* a-In–Ga–Zn–O with cation ratio In:Ga:Zn = 3:2:1, Ga atom (bonded to 4 O; 3.34 Å from the defect) at interstitial H (charge +1; as a hydroxyl; nearest metals In at 2.5 Å, In at 2.5 Å, In at 2.6 Å, In at 3.1 Å and Ga at 3.3 Å): HSE06 on r2SCAN geometries (remark: such values missed their lab check; a learned potential made the glass) ⁷¹Ga quadrupolar coupling constant C_Q 22.1 MHz
* amorphous form of Ga₂O₃, Ga atom (bonded to 5 O; 2.59 Å from the defect) at interstitial H (charge -1; as a hydroxyl; nearest metals Ga at 2.4 Å, Ga at 2.5 Å, Ga at 2.6 Å, Ga at 2.6 Å and Ga at 2.9 Å): HSE06 on r2SCAN geometries (remark: such values missed their lab check; a learned potential made the glass; metals trap two of the electrons; includes a lasting rearrangement of the glass) ⁷¹Ga quadrupolar coupling constant C_Q 24.1 MHz
* amorphous In-Ga oxide (In:Ga = 1:2), Ga atom (bonded to 5 O; 3.34 Å from the defect) at interstitial H (charge -1; as a hydroxyl; nearest metals Ga at 2.4 Å, Ga at 2.5 Å, Ga at 2.7 Å, Ga at 2.8 Å and In at 3.2 Å): HSE06 on r2SCAN geometries (remark: such values missed their lab check; a learned potential made the glass; it may ionize in a larger cell; metals trap two of the electrons, and in HSE06 such forms are almost never as stable as charge +1) ⁷¹Ga quadrupolar coupling constant C_Q -12.7 MHz
* a-In–Ga–Zn–O with cation ratio In:Ga:Zn = 3:1:1, Ga atom (bonded to 4 O; 3.72 Å from the defect) at interstitial H (charge -1; as a hydroxyl; nearest metals Ga at 2.4 Å, In at 2.5 Å, In at 2.6 Å, Ga at 2.9 Å and In at 3.1 Å): r²SCAN (remark: such values missed their lab check; a learned potential made the glass; it may ionize in a larger cell; metals trap two of the electrons, and in HSE06 such forms are almost never as stable as charge +1; includes a lasting rearrangement of the glass) ⁷¹Ga quadrupolar coupling constant C_Q -21.5 MHz, quadrupolar asymmetry parameter ηQ 0.50
* amorphous gallium-zinc oxide (1:1 Ga:Zn), Ga atom (bonded to 4 O at 1.82 to 1.92 Å), defect-free, melt-quenched sample 5: HSE06 on r2SCAN geometries (remark: such values missed their lab check; a learned potential made the glass) ⁷¹Ga quadrupolar coupling constant C_Q 13.3 MHz
* amorphous In-Ga oxide (In:Ga = 1:5), Ga atom (bonded to 4 O at 1.79 to 1.89 Å) (the higher in coupling of 2 such), defect-free, quenched sample 6: r²SCAN (remark: such values missed their lab check; a learned potential made the glass) ⁷¹Ga quadrupolar coupling constant C_Q 24.7 MHz, quadrupolar asymmetry parameter ηQ 0.53
* amorphous gallium-zinc oxide (5:1 Ga:Zn), Ga atom (bonded to 5 O at 1.85 to 2.20 Å), defect-free, melt-quenched sample 4: r²SCAN (remark: such values missed their lab check; a learned potential made the glass) ⁷¹Ga quadrupolar coupling constant C_Q 19.6 MHz, quadrupolar asymmetry parameter ηQ 0.27
* amorphous form of InGaZnO₄, Ga atom (bonded to 4 O; 3.54 Å from the defect) at an O vacancy with one H 2.1 Å away (charge -1; as H on metal; the missing O was bonded to 1 Ga and 2 Zn; the metals nearest to the vacant site are Zn at 1.4 Å, Ga at 1.6 Å, Zn at 2.8 Å, Zn at 3.4 Å and Zn at 3.6 Å): r²SCAN (remark: such values missed their lab check; a learned potential made the glass; metals trap two of the electrons, and in HSE06 such forms are almost never as stable as charge +1) ⁷¹Ga quadrupolar coupling constant C_Q 20.1 MHz, quadrupolar asymmetry parameter ηQ 0.65
* a-In–Ga–Zn–O with cation ratio In:Ga:Zn = 1:4:1, Ga atom (with a share of the trapped electrons; neighbours O at 1.88, 1.95 and 1.95 Å; nearest metal In at 3.01 Å; 1.35 Å from the defect) at an O vacancy (charge 0; the missing O was bonded to 1 In and 2 Ga; nearest metals Ga at 1.3 Å, In at 1.9 Å, Ga at 2.0 Å, Zn at 3.3 Å and Ga at 3.4 Å): LAK on r2SCAN geometries (remark: such values missed their lab check; a learned potential made the glass; the sign means little, as η is near 1) ⁷¹Ga quadrupolar coupling constant C_Q -18.6 MHz, quadrupolar asymmetry parameter ηQ 0.90
* amorphous indium-gallium oxide (3:1 In:Ga), Ga atom (bonded to 4 O; 2.73 Å from the defect) at interstitial H (charge -1; as a hydroxyl; nearest metals Ga at 2.7 Å, Ga at 2.7 Å, In at 2.8 Å, In at 2.8 Å and Ga at 3.2 Å): r²SCAN (remark: such values missed their lab check; a learned potential made the glass; metals trap two of the electrons, and in HSE06 such forms are almost never as stable as charge +1; includes a lasting rearrangement of the glass) ⁷¹Ga quadrupolar coupling constant C_Q -12.5 MHz, quadrupolar asymmetry parameter ηQ 0.45
* amorphous indium-gallium oxide (1:1 In:Ga), Ga atom (bonded to 5 O at 1.87 to 2.01 Å), defect-free, melt-quenched sample 5: HSE06 on r2SCAN geometries (remark: such values missed their lab check; a learned potential made the glass) ⁷¹Ga quadrupolar coupling constant C_Q -11.9 MHz
* amorphous Ga-Zn oxide (Ga:Zn = 2:1), Ga atom (with a share of the trapped electrons; neighbours O at 1.88, 1.93 and 1.95 Å; nearest metal Zn at 2.42 Å; 2.78 Å from the defect) at interstitial H (charge -1; as a hydroxyl; nearest metals Ga at 2.4 Å, Ga at 2.6 Å, Ga at 2.8 Å, Ga at 2.9 Å and Ga at 3.1 Å): LAK on r2SCAN geometries (remark: such values missed their lab check; a learned potential made the glass; metals trap two of the electrons) ⁷¹Ga quadrupolar coupling constant C_Q -25.4 MHz, quadrupolar asymmetry parameter ηQ 0.19
* a-In–Ga–Zn–O with cation ratio In:Ga:Zn = 2:1:2, Ga atom (with a share of the trapped electrons; neighbours O at 1.86, 1.86 and 1.88 Å; nearest metal Ga at 2.39 Å; 2.31 Å from the defect) at interstitial H (charge -1; as a hydroxyl; nearest metals Ga at 2.3 Å, Ga at 2.5 Å, Ga at 2.6 Å, Zn at 2.6 Å and In at 2.6 Å): HSE06 on r2SCAN geometries (remark: such values missed their lab check; a learned potential made the glass; metals trap two of the electrons, and in HSE06 such forms are almost never as stable as charge +1; includes a lasting rearrangement of the glass) ⁷¹Ga quadrupolar coupling constant C_Q -20.9 MHz, quadrupolar asymmetry parameter ηQ 0.12
* a-In–Ga–Zn–O with cation ratio In:Ga:Zn = 2:3:1, Ga atom (bonded to 4 O at 1.84 to 1.94 Å), defect-free, melt-quenched sample 5: r²SCAN (remark: such values missed their lab check; a learned potential made the glass) ⁷¹Ga quadrupolar coupling constant C_Q 22.1 MHz, quadrupolar asymmetry parameter ηQ 0.79
* amorphous gallium-zinc oxide (1:5 Ga:Zn), Ga atom (bonded to 4 O; 3.84 Å from the defect) at interstitial H (charge -1; as a hydroxyl; nearest metals Ga at 2.4 Å, Zn at 2.4 Å, Zn at 2.8 Å, Zn at 3.0 Å and Zn at 3.1 Å): HSE06 on r2SCAN geometries (remark: such values missed their lab check; a learned potential made the glass; metals trap two of the electrons, and in HSE06 such forms are almost never as stable as charge +1; includes a lasting rearrangement of the glass) ⁷¹Ga quadrupolar coupling constant C_Q 21.2 MHz
* a-In–Ga–Zn–O with cation ratio In:Ga:Zn = 1:3:6, Ga atom (bonded to 4 O at 1.82 to 1.86 Å), defect-free, melt-quenched sample 6: r²SCAN (remark: such values missed their lab check; a learned potential made the glass) ⁷¹Ga quadrupolar coupling constant C_Q 14.4 MHz, quadrupolar asymmetry parameter ηQ 0.22